Computed values

| Crystal | Symmetry | Case | Method | Remark | Substitution energy [eV] |
|---|---|---|---|---|---|
| Ta5As2P3 | P-6m2 | Al(As), sublattice concentration 1/6 | rev-vdW-DF2 | doubtful: it includes the strain energy of another functional's geometry | 2.44 |
| Chevrel-phase Mo3S4 | - | I(S) (4-fold site), sublattice concentration 1/16 | DFT-r2SCAN | - | 0.95 |
| Ti2SiMoC4 | P3m1 | Pb(Si) (site 1 of 2), sublattice concentration 1/6 | DFT-HSE06 | - | 2.31 |
| NaLiH2S2 | C2 | I(S), sublattice concentration 1/8 | DFT-PBEsol | doubtful | 1.77 |
| Mg2AgAlTe4 | I-42m | Ti substituting for Al, 1 in 5 | r²SCAN+rVV10 | - | 0.27 |
| YScSe2 | R-3m | Te(Se), sublattice concentration 1/14 | OFR2 | doubtful: it includes the strain energy of another functional's geometry | 1.10 |
| HfZrSn | P31m | Ti(Hf), sublattice concentration 1/9 | PET-OMat-S (machine-learned potential) | - | -0.08 |
| Nb2C | Pnma | Sc(Nb) (site 2 of 2), sublattice concentration 1/16 | MACE-MPA-0 (machine-learned potential) | - | 0.20 |
| AuCu | P-3m1 | Ag(Cu), sublattice concentration 1/18 | DFT-r2SCAN | - | -0.11 |
| CdZn6O7 | Imm2 | Al(Zn) (site 3 of 3), sublattice concentration 1/12 | DFT-r2SCAN | - | -3.25 |
| Nb4InGaB2 | P-6m2 | Ge(In), sublattice concentration 1/4 | vdW-DF3-opt1 | doubtful: it includes the strain energy of another functional's geometry | -0.31 |
| 2H-NbS2 | - | C(S), sublattice concentration 1/16 | SevenNet-l3i5 (machine-learned potential) | doubtful: it includes the strain energy of another functional's geometry | 3.70 |
| FeF3 | I41/amd | Mn(Fe), sublattice concentration 1/8 | DFT-PBEsol | - | -1.01 |
| BaAuSn | P63/mmc | Pb substituting for Sn, 1 in 8 | DFT-r2SCAN | - | 0.29 |
| Sc4BBi2 | I4/mmm | Sn substituting for Bi, 1 in 10 | DFT-PBEsol | - | -0.09 |
| SrTa4O11 | P6322 | Zr(Ta) (site 2 of 2), sublattice concentration 1/8 | mBEEF | doubtful: it includes the strain energy of another functional's geometry | 0.57 |
| rhombohedral BaTiO3 | R3m | Mo(Ti), sublattice concentration 1/7 | LAK | doubtful: it includes the strain energy of another functional's geometry | 4.36 |
| VMo2TaS8 | Pmm2 | Nb substituting for Mo (site 2 of 2), 1 in 4 | DFT (LDA) | doubtful: it includes the strain energy of another functional's geometry | -0.33 |
| Sc4Ag2CuAl | R-3m | Au(Ag), sublattice concentration 1/8 | DFT-HSE06 | - | -1.22 |
| hexagonal YInO3 | P63cm | Lu(Y) (site 2 of 2), sublattice concentration 1/6 | MACE-MPA-0 (machine-learned potential) | - | -0.17 |
| In5GaPSb5 | Cm | Mg(In) (site 1 of 5), sublattice concentration 1/15 | DFT (LDA) | doubtful: it includes the strain energy of another functional's geometry | -0.03 |
| YScInAl | P4mm | Hg(In), sublattice concentration 1/8 | DFT-r2SCAN | - | 0.00 |
| TaMoSiC3 | P3m1 | B substituting for C (next to 3 Mo and 1 Ta), 1 in 12 | DFT-PBEsol | - | 0.54 |
| TaWS4 | Pmmn | vanadium-on-tantalum substitution, sublattice concentration 1/4 | TM | doubtful: it includes the strain energy of another functional's geometry | 0.58 |